1. amorphous SiO₂ film surface with an areal OH density of 4.1/nm², reaction [C5H13O2Si]* + Ru(dmbd)(CO)3 → [C5H13O2Si]Ru(dmbd)(CO)2* + CO (Ru(dmbd)(CO)3 = tricarbonyl(2,3-dimethylbutadiene)ruthenium) at a full inhibitor layer of trimethoxy(propyl)silane (bound by Si(nPr)(OMe)3 + H* → SiC5H13O2* + CH4O; 2.8 per nm²), less one molecule per cell,, 1.45 nm² cell, gas at 10 Pa: transition-state theory on r2SCAN+rVV10 (remark: not checked against measurements; an unconfirmed saddle; one patch of a glass that a learned potential made; the slab has a lower form; with estimated vibrations) Arrhenius Ea of the reaction from the adsorbed state at 250 °C 2.05 eV, log10 of the first-order pre-exponential factor for reaction of the adsorbed species in s⁻¹ at 250 °C 11.1, log10 of the rate constant from the adsorbed state in s⁻¹ at 250 °C -8.7, log10 of the reverse rate constant in s⁻¹ at 250 °C 11.4, lg of the reactive collision probability at the surface at 250 °C -19.5